Computed values

RPBE//rev-vdW-DF2 predicts that the reaction SiCl2I2* → SiCl2I* + I* on Si-terminated TiSi(210) (axes b < c < a) (remark: the barrier may be too low, as DFT didn't follow the whole path; it probably has a faster way to split; the top lies below the separated reactants or products) has an E<sub>TS</sub> − E(gas-phase reactant) of -0.53 eV.